Cu4NiPt4 (001) (I4/mmm), slab thickness = 3.7 Å | r2SCAN | electronic DOS in a window of about ±0.2 eV centered on the Fermi energy 0.921 states/eV per atom | spin polarization near the Fermi level -30.07 % | maximum local spin moment 1.151 μ_B
ordered Mg0.75Hg0.25S (Cmmm) | optPBE-vdW | theoretical width of the largest electronic gap close to EF 0.247 eV | theoretical highest occupied to lowest unoccupied eigenvalue gap 0.247 eV
As2GaPd7 (I4/mmm), lead replacing gallium, 1-in-5 replacement | r²SCAN+rVV10 | substitution energy E_sub 0.8 eV
Zr5SnGe2 (Fmmm), Ga substituting for Sn, 1 in 4 | WC (remark: doubtful: it includes the strain energy of another functional's geometry) | substitution energy E_sub 0.4 eV
Ba4SrGaAl5 (P-6m2), neutral Ba vacancy (14-fold site), 33-atom cell, from the pure elements | r²SCAN+D4 | formation enthalpy 1.7 eV
IrTa4 (I4/m) | r2SCAN | formation energy per atom -0.3 eV per atom
Cu6La2Sr (P6/mmm) | AM05 (remark: doubtful: it includes the strain energy of another functional's geometry) | formation energy per atom -0.1 eV per atom
B2Cd2O5 (P-1), mercury replacing boron (site 1 of 2), 1-in-8 replacement | PBEsol (remark: doubtful) | theoretical width of the largest electronic gap close to EF 1.940 eV
As3GaIn4P2 (100) (C2), slab thickness = 9.3 Å | HSE06 | electron affinity (EA) 3.4 eV
HfZrAg (P4/mmm), (110) surface, 9.0 Å film | MS0 (remark: doubtful: it includes the strain energy of another functional's geometry) | specific surface energy 1.9 J/m2
RbTlClBr (P4/mmm) | HSE06 | theoretical width of the largest electronic gap close to EF 3.750 eV | theoretical highest occupied to lowest unoccupied eigenvalue gap 3.750 eV
La2Pd3NiGa2 (P3m1) | r2SCAN | cell parameter a 4.369 Å | c lattice constant 9.708 Å
MgNi9Y2 (R3m) | PBEsol | electronic DOS in a window of about ±0.4 eV centered on the Fermi energy 1.019 states/eV per atom | spin polarization near the Fermi level -15.41 % | G_VRH 66.85 GPa | modulus of elasticity (Hill average) 174.9 GPa | elastic stiffness coefficient c11 243.4 GPa | elastic stiffness coefficient c12 115.1 GPa
CsZnAs (P-6m2), (11-20) surface, 6.3 Å film | HISS+SOC | theoretical band-gap energy 1.8 eV
Au2S3SeSnSr (P1) | BLYP (remark: doubtful: it includes the strain energy of another functional's geometry) | E_mix (ref. SrAu2SnSe4 and SrAu2SnS4, both I222) -1.732 meV atom⁻¹
Mg2ScSn3, film with its surfaces parallel to the (100) planes, approximately 9 Å in thickness, {110}-oriented with respect to the parent tetragonal axes | HISS | electronic DOS in a window of about ±0.2 eV centered on the Fermi energy 0.444 states/eV per atom
Ru4Sn4Sr3 (I-43m), lead replacing tin, doped with 12.5% lead | r2SCAN | cell parameter a 8.135 Å | average of the 4 shortest interatomic distances from the doping site 2.747 Å | relative change in volume per atom 0.630 %
RhYZn (P-62m) | LDA | electronic DOS in a window of about ±0.2 eV centered on the Fermi energy 0.529 states/eV per atom
Sr4Zn (I4/m) | BEEF-vdW | electronic DOS in a window of about ±0.2 eV centered on the Fermi energy 1.239 states/eV per atom
Sc3Ru2Co (P4/mmm) | PBEsol | bulk elastic modulus 147 GPa
CsMg2NaSb2 (C2/m) | r2SCAN | cell parameter a 8.532 Å | cell parameter along the b axis 4.927 Å | c lattice constant 9.290 Å | calculated density 3.810 g/cm^3 | mean NN distance 3.122 Å | average nearest-neighbor distance around Mg (CN = 7) 3.009 Å
Ir5MgMo4 (110) (P4/mmm), slab thickness = 5.9 Å | HSE06 | electronic DOS in a window of about ±0.2 eV centered on the Fermi energy 0.628 states/eV per atom
Cl9Cs5Nb2S4 (Immm), titanium replacing niobium, 1-in-4 replacement | r²SCAN+rVV10 | substitution energy E_sub -0.4 eV
CaRhSn2 (001) (Cmcm), slab thickness = 14.9 Å | PBEsol | electron work function 4.1 eV